Computed values

| formula | space group | case | functional | average distance between the defect C and its 3 neighbouring Si atoms in a supercell of 64 lattice sites sampled at a single k-point [Å] |
|---|---|---|---|---|
| diamond cubic Si | Fd-3m | Au on Si's site next to C on Si's site, charge -1, C3v symmetry | PBEsol at r²SCAN's lattice | 1.932 |